We ran vdW-DF-cx on Ni3Cu in P4/mmm and found that its electronic DOS in a window of about ±0.2 eV centered on the Fermi energy is 1.349 states/eV per atom, its mean magnitude of the group velocity on the Fermi surface is 2.275 10⁵ m/s, its spin polarisation near the Fermi level is -72.35 % and its maximum spin magnetic moment on a single atom is 0.608 Bohr magnetons. We ran DFT-PBEsol on the (110) face of MnRuCoSn in F-43m (t_film = 6.4 Å) and found that its vacuum work function is 4.52 eV.